Calculated properties

1. BiO6PbYZr (Pc, No. 7): HSE06 with spin-orbit coupling overall share of the conduction edge's spins on one axis in HSE06 51 %, valley splitting of the valence edge in HSE06 8 meV, excess of the least direct gap over the band gap with spin-orbit coupling in HSE06 0.07 eV
2. Cs2PbSbF (R3m): HSE06 with spin-orbit coupling overall share of the conduction edge's spins on one axis in HSE06 50 %, excess of the least direct gap over the band gap with spin-orbit coupling in HSE06 0.00 eV, valley splitting of the valence edge in HSE06 0.000 meV, share of Rashba's pattern in the conduction edge's spins in HSE06 100 %, share of Rashba's pattern in the valence edge's spins in HSE06 0.00 %